With DFT-PBEsol, we obtain for ordered Ga0.5In0.5P0.625As0.375 (Pmm2) an electron effective mass of 0.04 m_0.
With DFT-r2SCAN, we obtain for ZnCdMgSe3 (P63mc) (at 6 GPa) an electron effective mass of 0.15 m_0.